First-principles data

Within r2SCAN, HgCu₂GeTeSe₃(110) [Cm, No. 8] is found to have a γ_surf of 0.36 J/m2.
Within r2SCAN+rVV10, InSc₃S [Pnma, No. 62] (remark: the magnetic order is undecided) is found to have a maximum local magnetic moment of 0.12 μB, a saturation magnetic polarisation J_s of 0.08 T, an absolute spin polarisation at the Fermi level of 13 % and a magnetic energy difference ΔE = E_other − E_FM (lowest-energy other order) of 1 meV per magnetic atom.
Within r2SCAN+rVV10, Bi₂Pb₂Sr₃Te₂S₆ [P3̄m1, No. 164] is found to have a mean atomic volume of 28.6 A^3/atom.
Within r2SCAN, PdSr₂Ge₃ [Fmmm, No. 69] is found to have a calculated energy gap of 0.00 eV.
AgSc₂S [Cmcm, No. 63] was studied in r2SCAN, where its calculated density equals 4.94 g cm⁻³, its energy above the convex hull of competing phases equals 45 meV per atom, its energy of cohesion equals 4.61 eV atom⁻¹ and its density of states at the Fermi energy equals 0.51 per eV per atom.
AlRh₂Ca₂ [Immm, No. 71] was studied in r2SCAN, where its magnetization M equals 0.00 μB per atom.
Ti₂Ga₂Mg₂O₉ [P3̄c1, No. 165] (spin-paired calculation) was studied in HSE06, where its calculated energy gap equals 4.48 eV.
GaSeS [P2₁/c, No. 14] was studied in rev-vdW-DF2, where its E_f equals -0.45 eV atom⁻¹.
Within r2SCAN, Zr₂HfN₄ [Cmc2₁, No. 36] is found to have an optical dielectric constant calculated with r2SCAN of 11.10.
Within r2SCAN+rVV10, Zn₂Ba₆O [P2₁/c, No. 14] is found to have a mean atomic volume of 38.5 A^3/atom.
Within HSE06+D3, Zn₂Cd₂Te₃Se [C2, No. 5] is found to have a calculated minimum direct energy gap of 1.86 eV, a calculated E_g^SOC of 1.62 eV, a calculated density of 5.88 g cm⁻³ and an energy above the convex hull of competing phases of 22 meV per atom.
GeSiSe3 [C2/m] was studied in HSE06, where its calculated minimum direct energy gap equals 1.46 eV and its calculated E_g^SOC equals 1.42 eV.